Simulation summary

We ran r²SCAN+rVV10 on the band of the rock of CH3 bonded to C (mixed with the skeletal bend at O bonded to two Al and C; skeletal bend at Al bonded to C and three O; the 5th highest in wavenumber of 5 such; 3 modes per cell) at the reacting site after the step O-SiMe3* + [AlMe2(OiPr)]2 → O-Al2Me3(OiPr)2* + SiMe4 (earlier: SiMe3(NMe2) binds at O-H and loses NMe2 as HNMe2) on OH-terminated α-cristobalite SiO2(101) with 4.9 single Si-OH groups per nm² (1.6 nm² cell) (remark: such values missed their lab check in r2SCAN+rVV10; the product may have lower forms; less sure, as it couples to atoms that were held) and found that its harmonic wavenumber of the lowest mode in the band is 423 1/cm, its max. harmonic freq. in the band is 453 1/cm, its harmonic wavenumber for polarization perpendicular to the surface is 425 1/cm and its harmonic vibrational frequency (E ∥ surface) is 443 1/cm.

We ran r²SCAN+rVV10 on the band of the antisymmetric deformation of GeH3 bonded to Si (mixed with the antisymmetric deformation of GeH3 bonded to Ge; 2 modes per cell) at the reacting site after the step Ge2H6(g) → GeH3* + GeH3* (at two bonded surface atoms (bare Si and bare Ge)) on otherwise H-saturated Si(110) surface (1.3 nm² cell) (remark: the product may have lower forms) and found that its harmonic wavenumber of the lowest mode in the band is 875 1/cm and its max. harmonic freq. in the band is 888 1/cm.